When Na₈Tl₇Ni₈GaF₄₈ (P312, no. 149) is calculated with hybrid DFT (HSE06) (remark: the magnetic order is undecided), the net spin moment is 0.00 μ_B/atom.
When AgSi29N40 (Pm) is calculated with DFT (r2SCAN), the net spin moment is 0.04 μ_B/atom.
We ran DFT (r2SCAN) on Th₂RuAl₃ (P6₃/mmc, no. 194) and found that its net spin moment is 0.00 μ_B/atom.
We ran DFT (r2SCAN) on Ta63WN64 (Fmmm) (remark: the magnetic order is undecided) and found that its net spin moment is 0.01 μ_B/atom.
When PbMg₁₅Te₈S₈ (C2, no. 5) is calculated with HSEsol, the net spin moment is 0.00 μ_B/atom.
When La₇Ta₃W₄O₃₀ (R3, no. 146) is calculated with r2SCAN+rVV10, the net spin moment is 0.00 μ_B/atom.
We ran r2SCAN+rVV10 on Pt2Se3 (R-3m) and found that its net spin moment is 0.00 μ_B/atom.
When Hg₈Cd₃MnTe₁₂ (P1, no. 1) is calculated with r2SCAN+rVV10, the net spin moment is 0.00 μ_B/atom.
When chalcopyrite AgAlSe₂ is calculated with HSE06+D3, the net spin moment is 0.00 μ_B/atom.
When CuGeAsSe (Pmn2₁, no. 31) is calculated with hybrid DFT (HSE06), the net spin moment is 0.00 μ_B/atom.
We ran DFT (r2SCAN) on Sr₂₄Hf₃SiO₃₂ (Pm-3m, no. 221) and found that its net spin moment is 0.00 μ_B/atom.
We ran DFT (r2SCAN) on NaAg3HfS4 (P-43m) and found that its net spin moment is 0.00 μ_B/atom.
When Mg3Pd4Sb (R-3m) is calculated with r2SCAN+rVV10, the net spin moment is 0.00 μ_B/atom.
When PtGa (P63/mmc) is calculated with DFT (r2SCAN), the net spin moment is 0.00 μ_B/atom.
When SrAu₂SiSe₄ (C222₁, no. 20) is calculated with r2SCAN+rVV10, the net spin moment is 0.00 μ_B/atom.
When Hf₂TiN₃ (P6₃mc, no. 186) is calculated with DFT (r2SCAN), the net spin moment is 0.00 μ_B/atom.